corundum (Al<sub>2</sub>O<sub>3</sub>), magnesium-vacancy pair (Mg<sub>Al</sub>–V<sub>O</sub>), charge +1 by DFT (r2SCAN) (remark: such values missed their lab check, which had only other elements) -> initial-state Al 2p binding-energy shift from the perfect crystal (one atom 2.4 Å from the defect's centre) 0.55 eV, initial-state Al 2p binding-energy shift from the perfect crystal (one atom 2.8 Å from the defect's centre) 0.74 eV, initial-state Al 2p binding-energy shift from the perfect crystal (one atom 2.9 Å from the defect's centre) 0.70 eV, initial-state Al 2p binding-energy shift from the perfect crystal (one atom 3.1 Å from the defect's centre) 0.17 eV
monoclinic ZrO<sub>2</sub> in P2<sub>1</sub>/c, monoclinic, vanadium-for-zirconium substitution, with the pure elements as reservoirs by hybrid DFT (HSE06) (remark: a hybrid suits this metal reservoir poorly; not checked against measurements) -> formation energy with Fermi level in mid gap 3.80 eV, most stable charge with Fermi level in mid gap -1 e, formation energy with Fermi level at valence band top (charge +1) 2.09 eV, formation energy with Fermi level at valence band top (charge 0) 3.95 eV, formation energy with Fermi level at valence band top (charge -1) 6.43 eV, formation energy with Fermi level at valence band top (charge -2) 10.96 eV
amorphous InGaZnO4 (cooled at 3 K/ps), Ga atom (neighbours O at 1.81, 1.88 and 1.93 Å; H at 1.53 Å; nearest metal Zn at 2.77 Å; 1.53 Å from the defect) at an O vacancy holding two H (charge 0; as two H on metals; the missing O was bonded to 2 In and 1 Zn; nearest metals In at 2.0 Å, In at 2.1 Å, Zn at 2.2 Å, Ga at 2.9 Å and Zn at 3.3 Å) by HSE06 ΔSCF on r²SCAN geometries (remark: not checked against measurements; a learned potential made the glass) -> core-level Ga 2p binding-energy shift (relative to its element's mean in the defect-free film) -0.04 eV
(2×1) Ge(100) with one hydrogen atom chemisorbed on each atom of the surface dimers, etch step (*Ge)2(*GeH)GeH + CF2(g) → (*Ge)(*GeH)GeH-CF2-*Ge (CF2 inserting into the Ge-Ge back bond), 1.28 nm² cell by transition-state theory on HSE06-D3(BJ)//r²SCAN+rVV10 with a ωB97M-V cluster correction (remark: r2SCAN+rVV10 missed its lab check on barriers) -> log10 of the rate of crossing the barrier in s⁻¹ (from the gas at 1 Torr, per free site, 25 °C) -13.2, log10 of the rate of crossing the barrier in s⁻¹ (from the gas at 1 Torr, per free site, 250 °C) -7.1, log10 of the rate of crossing the barrier in s⁻¹ (from the gas at 1 Torr, per free site, 600 °C) -3.7, log10 of the rate constant of crossing the barrier in s⁻¹ (from the adsorbed state, 25 °C) -5.2, log10 of the rate constant of crossing the barrier in s⁻¹ (from the adsorbed state, 250 °C) 1.8